Calculations on ScYO3 [R-3] with DFT (r2SCAN) yield a ΔE_f of -3.82 eV atom⁻¹.

Calculations on SrPbZr2O6 [P4/mmm, No. 123] with DFT (PBEsol) (remark: doubtful) yield a m_e* of 0.83 m_e.

Calculations on ZrVN [Pmn21, No. 31] with DFT (PBE) yield a ρ of 6.542 g/cm3, an average nearest-neighbor distance of 2.098 Å, a unit-cell parameter a of 3.054 Å, a cell parameter along the b axis of 5.282 Å, a unit-cell edge length c of 4.915 Å and a ⟨d_NN⟩ (V site, 3-fold coordination) of 2.042 Å.

With DFT (PBE), we obtain for Ga3PAsBi [Imm2, No. 44] (remark: doubtful: it includes the strain energy of another functional's geometry) a ΔE_f of -0.17 eV atom⁻¹.

With DFT (PBEsol), we obtain for V2TaWC4 [C2/m] an average volume per atom of 9.7 Å³/atom.

Calculations on ordered Ge0.875Sn0.125 [R3, No. 146] with DFT (LDA) yield an average volume per atom of 21.5 Å³/atom.

With PET-OMat-S (machine-learned potential), we obtain for NiPtCu6 [Fm-3m] an average volume per atom of 12.2 Å³/atom.

With DFT (LDA), we obtain for fluorite-type cobalt disilicide a lowest q = 0 optical phonon frequency ν_opt (minus sign if imaginary) of 342.2 cm⁻¹.

With DFT (PBEsol), we obtain for RhCuAl2 [P4/mmm] (on the lattice of NiCuAl2) a density of states N(E) averaged over approximately E_F ± 0.2 eV of 0.270 states/eV per atom and an avg. Fermi velocity v_F of 7.482 10⁵ m/s.

Calculations on Zn2HfSiO6 [R3, No. 146] with DFT (PBE) yield a calculated minimum vertical band gap of 3.731 eV.

With DFT (PBEsol), we obtain for H-lanthanum orthoborate [P21/m, No. 11] a hole effective mass m_h* harmonically averaged over directions of 1.401 m_e.

With TPSS, we obtain for Sr2CaWO6 [Pmmn, No. 59] (remark: doubtful: it includes the strain energy of another functional's geometry) a relative energy E_rel (reference: P21/c structure) of 58.95 meV per atom.

Calculations on HfZn3 [Pm-3m] with DFT (LDA) yield a bulk elastic modulus of 133 GPa.

With HSE06@PBE, we obtain for Y2O3 (yttrium sesquioxide) [R3m, No. 160] (P = 2 GPa) a calculated bandgap of 4.72 eV. Experimentally, Y2O3 (Ia-3) at ambient pressure has a band gap of 5.6 eV (approximate).

With DFT (PBEsol), we obtain for SnBiSbSe4 [R3m] (remark: doubtful: the gap is so narrow that the bands may be crossed or inverted) a calculated bandgap of 0.11 eV.

With DFT (r2SCAN), we obtain for a two-dimensional (2D) nanosheet of TeI (tellurium(I) iodide) an ionization potential of 5.61 eV.

Calculations on a two-dimensional (2D) nanosheet of BiSb3Te6 with DFT (PBEsol) yield an electron affinity of 4.34 eV.

With TPSS, we obtain for Ba2InTaO6 [P4/mmm] a calculated minimum vertical band gap of 2.001 eV.

With DFT (PBEsol), we obtain for a two-dimensional (2D) nanosheet of ordered MoS0.5Se1.5 (isotropic in-plane strain of -0.8%) (remark: doubtful) an electron affinity of 4.02 eV.

With DFT (PBEsol), we obtain for TaMo3C4 [Pm-3m] (on the lattice of TaTi3C4) a density of states N(E) averaged over approximately E_F ± 0.2 eV of 0.539 states/eV per atom, a G_VRH of 199.9 GPa, a Young's modulus E in the Hill approximation of 511.5 GPa, an elastic tensor component C11 of 805.8 GPa, an elastic tensor component C12 of 177.6 GPa and an elastic tensor component C44 of 146.5 GPa.

With DFT (r2SCAN), we obtain for MnTe (manganese monotelluride) [Fm-3m, No. 225] a density of states N(E) averaged over approximately E_F ± 0.2 eV of 0.186 states/eV per atom, an avg. Fermi velocity v_F of 4.588 10⁵ m/s, a spin polarization near the Fermi level of 59.51 % and a maximum local spin moment of 4.601 μ_B. As measured, MnTe (NiAs type, P63/mmc) has an ordered moment of 5 μB (for Mn).

Calculations on NaNiSe2 [C2/c] (-2% biaxial strain in the (001) plane) with DFT (PBE) yield a density of states N(E) averaged over approximately E_F ± 0.2 eV of 0.702 states/eV per atom, a strain energy of 3.089 meV per atom and an average in-plane normal stress (+ tensile, − compressive) of -1.135 GPa.

Calculations on FePt2Ni [P4/mmm, No. 123] with TPSS yield a net magnetization of 1.23 μB per atom.

Calculations on InGaAl2N4 [Pm] (+0.75% biaxial strain in the (010) plane) with SevenNet-0 (machine-learned potential) yield an average volume per atom of 12.3 Å³/atom.

Calculations on Nb5FeRh10C4 [P4/m, No. 83] with DFT (PBE) yield a ΔE_f of 0.06 eV atom⁻¹.

With GW (G0W0 from PBE), we obtain for wurtzite BAs [P63mc] (-1% biaxial strain in the (0001) plane) a calculated bandgap of 1.78 eV. In experiments on unstrained BAs (zincblende, F-43m), the band gap is 1.82 eV.

With DFT (PBE), we obtain for Be5Zr [P6/mmm] an elastic tensor component C33 of 268.9 GPa, an elastic tensor component C44 of 159.0 GPa, a Poisson's ratio (Voigt–Reuss–Hill average) of 0.166, an aggregate compressional wave velocity V_P of 8.666 km s⁻¹, a polycrystalline shear wave velocity of 5.487 km s⁻¹ and an elastic Debye temperature θ_D of 823.3 K.

With DFT (LDA), we obtain for Se (elemental selenium) [P3121, No. 152] (+2% (0001) biaxial strain, out-of-plane dimension fixed) a calculated bandgap of 0.31 eV. In experiments on unstrained Se (hexagonal, P3121), the band gap is 1.77 eV.

With PBE+D3(BJ), we obtain for MgSnO2 [Pm, No. 6] (P = 7.5 GPa) a maximum distance from O to its first-shell neighbors of 2.279 Å and a ΔV/V of -12.44 %.

Calculations on NbTi2VSi4 [Pmmm, No. 47] with DFT (PBEsol) yield a density of states N(E) averaged over approximately E_F ± 0.2 eV of 0.606 states/eV per atom.

With DFT (PBE), we obtain for Ag2InSn [P4/mmm, No. 123] a density of states N(E) averaged over approximately E_F ± 0.2 eV of 0.348 states/eV per atom and an avg. Fermi velocity v_F of 11.28 10⁵ m/s.

Calculations on InGa2N3 [Cm, No. 8] ((100) plane strained biaxially by -1%) with SevenNet-0 (machine-learned potential) yield an average volume per atom of 12.9 Å³/atom.